Simulation summary

* Ba2PtZrO6 in Fm-3m, Cr on Zr's site: r2SCAN with HSE06 band edges (remark: further charges may be stable) transition level above valence band (+2/+1) 0.56 eV, transition level below conduction band (+2/+1) 2.75 eV, transition level above valence band (+1/0) 0.88 eV, transition level below conduction band (+1/0) 2.44 eV, transition level above valence band (0/-1) 1.31 eV, transition level below conduction band (0/-1) 2.00 eV
* WSeS in P-6m2, F on S's site: r2SCAN+rVV10 with HSE06 band edges transition level above valence band (+1/0) 0.38 eV, transition level below conduction band (+1/0) 0.80 eV
* Ac1 Bi3 S6 in #11, vacant Ac site: HSE06 transition level above valence band (-1/-3) 0.87 eV, transition level below conduction band (-1/-3) 1.17 eV
* monoclinic Ga2O3, C replacing O: r2SCAN transition level above valence band (+4/0) 1.34 eV, transition level above valence band (0/-1) 2.60 eV, transition level above valence band (-1/-2) 3.24 eV
* Li2CdSiS4 in Pmn21, Li vacancy: DD-RSH-CAM (remark: further charges may be stable) transition level above valence band (+1/-1) 1.45 eV, transition level below conduction band (+1/-1) 3.31 eV
* As2 La1 in #14, vacant As site, crystallographic site 4e, x/a = 0.46, y/b = 0.15, z/c = 0.67: r2SCAN+rVV10 with HSE06 band edges (remark: further charges may be stable) transition level above valence band (+1/0) 0.39 eV, transition level below conduction band (+1/0) 0.01 eV
* Ag1 Ba1 F1 S1 in #129, Ag on the Ba site: r2SCAN with HSE06 band edges transition level above valence band (0/-1) 0.07 eV, transition level below conduction band (0/-1) 2.45 eV
* chalcopyrite CuBSe2 in I-42d, Si on B's site: r2SCAN with HSE06 band edges transition level above valence band (+1/-1) 1.60 eV, transition level below conduction band (+1/-1) 0.79 eV
* C18H6F6N2O4 in #14, vacant O site, crystallographic site 4e, x/a = 0.18, y/b = 0.66, z/c = 0.31: r2SCAN+rVV10 with HSE06 band edges transition level above valence band (0/-1) 2.66 eV, transition level below conduction band (0/-1) 0.74 eV
* Ga1 O5 Sr1 Ta1 in #15, H interstitial defect: HSE06 transition level above valence band (+1/-1) 4.37 eV, transition level below conduction band (+1/-1) 0.86 eV
* Al1 Ga1 In1 Sb3 in #44, Mg replacing Al: r2SCAN+rVV10 with HSE06 band edges transition level above valence band (0/-1) 0.02 eV, transition level below conduction band (0/-1) 0.93 eV
* Bi4In2S9 in P-3c1, N on S's site, site 12g at 0.03 0.35 0.91: HSE06 transition level above valence band (+1/-1) 0.34 eV, transition level below conduction band (+1/-1) 0.92 eV